When GaRu3Ge2 [P-3m1] is calculated with r²SCAN, the B_0 is 232 GPa.
We ran r²SCAN on BaHfB2O6 [R-3] and found that its B_0 is 100 GPa.
When Hf8Ge3Si5O32 [P-4] is calculated with r²SCAN, the B_0 is 250 GPa.
When Ni2AsTe [P-6m2] is calculated with r²SCAN, the B_0 is 123 GPa.
When AlMg3Sb2P [C2221] is calculated with r2SCAN+rVV10, the B_0 is 49 GPa.
We ran r²SCAN on Al6La4SrO16 [Pm] and found that its B_0 is 157 GPa.
When Sn5Fe6ScGe [P-6m2] is calculated with r²SCAN, the B_0 is 110 GPa.
When BiBTeO5 [P-1] is calculated with r²SCAN, the B_0 is 42 GPa.
When Cs2Ga2O7B2 [P321] is calculated with r²SCAN, the B_0 is 55 GPa.
When Ga3NiYCa [P-4m2] is calculated with GGA-PBEsol, the B_0 is 70 GPa.
When V14N15 [R-3m] is calculated with r²SCAN, the B_0 is 350 GPa.
We ran r²SCAN on Hg3Cs2C22 [P2/m] and found that its B_0 is 90 GPa.
When Rh4Ga4Cu6YLaO24 [P23] is calculated with r²SCAN, the B_0 is 230 GPa.
We ran r²SCAN on Hf2TiOs2Pd2 [I4/mmm] and found that its B_0 is 209 GPa.
When TcSn15Ge32Si16 [P-4] is calculated with r²SCAN, the B_0 is 69 GPa.
When Bi2Ge4O11 [P42/m] is calculated with r²SCAN, the B_0 is 34 GPa.
We ran r²SCAN on Y7As3Se6 [P-31m] and found that its B_0 is 54 GPa.
We ran r2SCAN+U+rVV10 on Mn2ZrF8·6H2O [C2/c] and found that its B_0 is 49 GPa.
When Be2MgTe3 [Cmc21] is calculated with r²SCAN, the B_0 is 51 GPa.
We ran r2SCAN+U on Ba4Ni4CrO28P7 [P1] and found that its B_0 is 61 GPa.
When 3R-molybdenum diselenide [R3m] is calculated with r2SCAN+rVV10, the B_0 is 50 GPa. Experiment gives MoSe2 (P63/mmc) a bulk modulus of 45.7 GPa.
When Sm6Os5Be7 [P63/mcm] is calculated with r²SCAN, the B_0 is 105 GPa.
When Au3CuTi4 [Pmma] is calculated with r²SCAN, the B_0 is 144 GPa.
We ran r²SCAN on Mg13Al16 [I-43m] and found that its B_0 is 56 GPa.
We ran r²SCAN on ScPt4Al [Cmcm] and found that its B_0 is 201 GPa.
We ran r²SCAN on Y2ZrO5 [Pnma] and found that its B_0 is 187 GPa.
When Be2SnO4 [R-3] is calculated with r²SCAN, the B_0 is 146 GPa.
When RbAlSe2 [C2/c] is calculated with r2SCAN+rVV10, the B_0 is 19 GPa.
We ran r²SCAN on CoPt2 [P-3m1] and found that its B_0 is 234 GPa.
When Be3BN3 [P63mc] is calculated with r²SCAN, the B_0 is 254 GPa.
We ran r2SCAN+U on Na2Ni2Mo3O12 [Pna21] and found that its B_0 is 61 GPa.
When Ir3Ni2La [Amm2] is calculated with r²SCAN, the B_0 is 206 GPa.